Calculated properties

According to HSEsol, TaSi2C3 in P3m1 (+2% uniaxial strain along [0001]) has a density of states within about 0.2 eV of the Fermi level of 0.282 states/eV per atom, an energy relative to the unstrained cell of 6.041 meV/atom and a uniaxial stress, positive in tension of 8.353 GPa.